Computed values

L10 CuPd (P4/mmm) was studied in LDA (remark: doubtful: the cell and its end members may not have kept one structure), where its energy of mixing from Pd and Cu in the Fm-3m structure equals -115.6 meV/atom.